Computed values

Calculations on a Ga atom (neighbours O at 1.81, 1.83, 1.86 and 1.87 Å; nearest metal Zn at 3.13 Å; 6.2 Å from the defect) at an O vacancy holding one H (charge 0; as H on metal; the missing O was bonded to 2 Ga and 1 Zn; nearest metals Ga at 1.8 Å, Ga at 1.8 Å, Zn at 2.2 Å, Ga at 3.0 Å and Zn at 3.1 Å) in amorphous ternary oxide containing gallium and zinc in a mole ratio of 2 to 1 with LAK on r²SCAN geometries (remark: not checked against measurements; a learned potential made the glass; the isotropic part lacks core polarization; this form is never the stable one in HSE06) yield a ⁶⁹Ga isotropic hyperfine coupling constant of 42.5 MHz, a principal value of A(⁶⁹Ga) with the smallest magnitude of 40.6 MHz, a principal ⁶⁹Ga HFCC (middle in magnitude) of 41.0 MHz and a principal ⁶⁹Ga hyperfine coupling constant of largest magnitude of 45.8 MHz. With r²SCAN with semicore states, we obtain for a Ga atom (bonded to 4 O at 1.83 to 1.92 Å) (the higher in coupling of 2 such) in amorphous ternary oxide containing indium and gallium in a mole ratio of 1 to 1 (defect-free, quenched sample 7) (remark: such values missed their lab check; a learned potential made the glass; the sign means little, as η is near 1) a NQCC C_Q for Ga-71 of 18.1 MHz. Calculations on the reaction MoBr₄(g) + SiH₂Cl₂(g) → Mo(SiHCl₂)Br₃(g) + HBr(g) with ωB97X-D3(BJ) yield a r(Mo–Br) of the reacting bond in the first reactant of 2.36 Å, a MBO of the reacting Mo–Br bond in reactant 1 of 1.17, a Hirshfeld partial charge on the Mo atom of the first reactant of 0.49 e, a second reactant's reacting H–Si bond length of 1.47 Å and a Mayer bond order of the second reactant's reacting hydrogen–silicon bond of 0.94. Calculations on Ge on Si's site next to interstitial Cu in diamond cubic Si (space group Fd-3m) (net spin 0 μB at charge +1 and 1 μB at charge 0) with DD-r²SCAN + one-dimensional multiphonon theory with HSE06 coupling (remark: from an extrapolated curve; other routes probably dominate; such values missed their lab check badly, and real capture can be far faster) yield a direct multiphonon electron capture cross-section at 300 K, charge state +1 of 6.6e-17 cm². Calculations on Cr at an interstitial site in Zn₇MgSe₈ (space group F4̄3m) (an ordered alloy) with r²SCAN with HSE06 band edges (remark: a lower state may be missing) yield a zero-phonon energy for electron capture at a centre of charge +2 of 1.65 eV, a Franck-Condon shift dFC for capture of an electron by a center of charge +2 of 0.48 eV and an emission linewidth at 300 K for electron capture by the +2 charge state of 0.38 eV. Calculations on Zn diffusion along the coincidence interface of Cu(111) with Al-terminated α-Al₂O₃(0001) (matched at 13:4 surface cells, rotated by 13.9°, Al2O3 strained by -4.2% and -4.2%) with PBEsol (remark: the same calculation in r2SCAN missed its lab check; an idealized interface; metastable, as the host can rebuild around the defect; the cell's two interfaces act on each other across the thin layer) yield a segregation energy referenced to the solute's lowest-energy site in bulk Cu (negative values favor segregation) of -0.51 eV. Calculations on a P vacancy with added O near the interface of Al2O3 on In-terminated InP(001) (2.0 Å into the InP from interface 1, the upper cation-terminated (001) face of InP against Al2O3) with r2SCAN (remark: one site in one model; includes a wider rearrangement of the stack; not checked against measurements) yield a binding energy with respect to atomic O (positive = exothermic binding), q = +1 → +1 of 5.65 eV, a binding energy with respect to atomic O (positive = exothermic binding), q = 0 → 0 of 5.55 eV, a binding energy with respect to atomic O (positive = exothermic binding), q = -1 → -1 of 6.03 eV, an energy gain upon attaching an isolated oxygen atom with the electron chemical potential at the VBM of InP of 5.65 eV, an O binding energy relative to the gas-phase atom (positive when bound, EF midway between the VBM and CBM of InP) of 5.65 eV and an energy gain on capture of a neutral O atom from vacuum (Fermi level at the InP conduction-band minimum, positive if exothermic) of 6.03 eV. Calculations on diffusion of interstitial Os in NbB₂ (space group P6/mmm) with optB86b-vdW on r²SCAN geometries (remark: not checked against measurements) yield a migration barrier within the (001) plane of 3.71 eV, an upper limit on the migration energy for diffusion in all three dimensions of 4.06 eV, a solution energy at the highest saddle point, relative to bulk Os of 11.13 eV, a relative energy of the true interstitial configuration, referenced to the most stable configuration with the atom on a host site of 3.22 eV and a direct interstitial hopping barrier (no intermediate substitutional configuration) of 0.50 eV. With rev-vdW-DF2, we obtain for atomic Ir adsorbed on Al/Ir-terminated IrAl(110) precovered with 5.9 AlCl per nm² (1.02 nm² cell) (remark: an adsorbed state may be short-lived) a net atoms-in-molecules (AIM) charge of the adsorbate of -2.35 e, a ΔΦ_ads of -0.03 eV and an upper end of the adsorbate's harmonic vibrational spectrum of 138 cm-1. Calculations on the aqueous-phase reaction of HF₂⁻/NH₄⁺ with the low-k OSG model cluster Si(OSiH₃)(CH₃)₂–OSiH₃ that breaks the Si–O bond (3 further explicit waters, etchant at 1 mol/L, its parts already together, associative path) with r²SCAN-D4/SMD//B3LYP-D4 (remark: this method missed its lab check; the change with temperature is unreliable) yield a log10 of the per-bond transition state theory rate in s⁻¹ at 80 °C with 1 M preformed etchant complex of 0.5. Calculations on the reaction Zn-O + H2 → Zn-H + H-O of one molecule with one Zn-O bond in Zn₂SiO₄ in the amorphous state (at one 3.4 Å bond picked for a low transition state, with the attacked Zn bonded to 3 O, and the leaving O to 1 Si and 1 Zn at angles of 107° and 120° to the bond) with r²SCAN+rVV10 (remark: a learned potential made the glass; other bonds change too; counted from a lower form of the glass) yield a ZPVE contribution to the reactant-complex energy (w.r.t. the infinitely separated molecule and glass) of 0.13 eV. With HSE06, we obtain for Ni substituting for Sn in cassiterite (SnO₂) (charge -2, spin 1, about D2h symmetry, nucleus: Sn with 6 O at 1.99 to 2.09 Å, 3.67 Å from the atom with the most spin, mean of 4 alike) (remark: the isotropic part lacks core polarization) a tin-119 hyperfine tensor eigenvalue with the smallest absolute value of -20.7 MHz, a ¹¹⁹Sn HFC tensor principal value (second largest in magnitude) of -21.7 MHz and a principal ¹¹⁹Sn hyperfine coupling constant of largest magnitude of -25.4 MHz. With HISS, we obtain for oxygen-vacancy–nitrogen complex near the interface of an amorphous HfO₂ film on amorphous Al₂O₃ (0.1 Å into the amorphous Al2O3 from interface 1) (remark: one site in one model; the defect moves or rebonds away from this site; a lower structure may be missing; includes a wider rearrangement of the stack; not checked against measurements) a reaction energy for defect passivation using N₂ molecules as source or sink of atoms, Fermi level at the middle of the amorphous HfO₂ band gap (exothermic negative) of 2.59 eV and a passivation reaction energy with NH₃ as source and 3/2 H₂ as by-product, EF at mid-gap of amorphous HfO₂ (negative if exothermic) of 3.81 eV. Calculations on an O atom (neighbours Ga at 1.88 Å (which has 4 O), Ga at 1.98 Å (5 O), Ga at 2.18 Å (5 O)) in amorphous ternary oxide containing indium and gallium in a mole ratio of 1 to 5 (defect-free, quenched sample 4, 1 eV broadening, energy scale calibrated to ZnO's measured peak) with r²SCAN with half a core hole (remark: such values missed their lab check; a learned potential made the glass) yield an O K-edge XANES onset energy at σ = 0.25 Mb of 532.38 eV, an O K-edge XAS centroid (528–548 eV) of 538.60 eV, an O K-edge XANES peak energy (peak 1 of 2) of 535.3 eV and a hν at the 2nd of 2 O K-edge absorption maxima of 539.7 eV. Calculations on an As atom (bonded to 3 H, and to Si of the surface) of intact adsorbed AsH3 on bare Si₀.₅Ge₀.₅(100) in the p(2×2) buckled-dimer reconstruction (coverage 0.82 per nm²) with HSE06 ΔSCF on r²SCAN+rVV10 geometries (remark: its lab check passed, but had no case like this; one random arrangement of the alloy; its calibration, in a metal, may not carry over; at best metastable, as a reacted form is lower) yield an As 3d5/2 binding energy (referenced to the vacuum level of the adsorbate-free surface, calibrated to one measured line) of 48.51 eV. With ωB97M-V//ωB97X-D3(BJ), we obtain for gaseous MnCp(CO)2(NCMe) (name: (acetonitrile)dicarbonyl(cyclopentadienyl)manganese) (remark: not checked against measurements; the double hybrid and the other functionals disagree) an adiabatic IE of 5.94 eV. With rev-vdW-DF2 with HSE06 band edges, we obtain for Sn on Al's site in MgAl2O4 spinel (space group Fd-3m) (with the pure elements as reservoirs) (remark: not checked against measurements) a formation energy for EF in the middle of the band gap of 5.07 eV and a preferred defect charge q with the electron chemical potential at mid-gap of 1 e. With LAK on r²SCAN geometries, we obtain for a Ga atom (bonded to 4 O at 1.81 to 1.86 Å) in In-Ga-Zn oxide (amorphous, 2:1:2 metal atomic ratio) (defect-free, quenched sample 6) (remark: such values missed their lab check; a learned potential made the glass) a NQCC C_Q for Ga-71 of -12.0 MHz. With rev-vdW-DF2, we obtain for the surface step CHCHCHCHCHCCHCH* → CHCHCHCHCCHCH* + CH* on aluminum/copper-terminated η2-CuAl(001), cell axes b < c < a (remark: not checked against measurements) a reaction energy for separately adsorbed reactants and products of 0.39 eV. With r²SCAN-D4//ωB97X-D3(BJ), we obtain for the gas-phase addition MoO2(acac)2 + H2O → MoO(acac)2(OH)2 (acac: acetylacetonate) (remark: not checked against measurements) a ΔrH(298 K) of 36.0 kJ/mol. With HSE06 on r²SCAN+rVV10 geometries, we obtain for polar orthorhombic (Pca21) ZrO₂ with Ga on 6.25% of the cation sites and compensating vacancies on 1.56% of the O sites ((111) film at -1% biaxial strain, one quasi-random Zr30Ga2O63 cell, uniform polarization reversal with oxygen crossing the cation planes, through Pbcm) (remark: the polar phase is strongly distorted) a computed VBM–CBM gap (at the transition state) of 4.95 eV. Calculations on the gas-phase dissociation GaCl2(hfac)⁻ → GaCl(hfac) + Cl⁻ (hfac: hexafluoroacetylacetonato) with ωB97M-V//ωB97X-D3(BJ) (remark: not checked against measurements) yield a 0 K dissociation energy of 3.55 eV. With HSE06-D3(BJ) on r²SCAN+rVV10 geometries, we obtain for single C atom on free-standing graphene, V6 pore, 6 rim C–H terminations (one H per rim atom) (remark: r2SCAN+rVV10 missed the one such barrier measured; a lower site may be missing; only between two bound sites, not for getting free; leaving the opening costs more; changing places with one of the sheet's atoms may be far easier; partly strain, at r2SCAN+rVV10's lattice constant) an Ea for sheet penetration from the landing site of 1.85 eV. With LAK on r²SCAN geometries, we obtain for an O atom (bonded to 2 Ga and 1 Zn at 1.81 to 1.95 Å) (the higher in coupling of 2 such) in amorphous ternary oxide containing gallium and zinc in a mole ratio of 1 to 1 (defect-free, quenched sample 4) (remark: such values missed their lab check; a learned potential made the glass) a ¹⁷O quadrupole coupling C_Q (eQV_zz/h) of 4.90 MHz.